- wurtzite AlN (P63mc): r²SCANh calculated band gap 5.7 eV [experiment: band gap = 6.2 eV (wurtzite, 300 K, direct)]
- SrNi7Ge12O32 (Cm): r²SCAN+U calculated band gap 3.0 eV